Crystal	Space group	Method	V/N [Å³/atom]
TcCaAsH	No. 129	r2SCAN	16.1
CrNiCdO4	No. 74	r2SCAN+U	11.3
CrFeBr4	No. 43	r2SCAN+U+rVV10	25.6
GeVO4	No. 109	r2SCAN+rVV10	9.5